Computed values

| Compound | Space group | Case | Method | ΔE vs. the undeformed cell [meV atom⁻¹] | Axial stress under uniaxial loading (tensile positive) [GPa] |
|---|---|---|---|---|---|
| Ga3Al2AsSb4 | Imm2 | uniaxial strain ε = +1.5% along [010] | r²SCAN | 1.736 | 1.323 |